Computed values

formula & symmetry & case & method & formation energy [eV per atom] \\
\hline
AsSc3SeTe5 & - & sheet & DFT (PBEsol) & -0.86 \\
TaNb5As2P4 & Imm2 & - & DFT (PBEsol) & -0.96 \\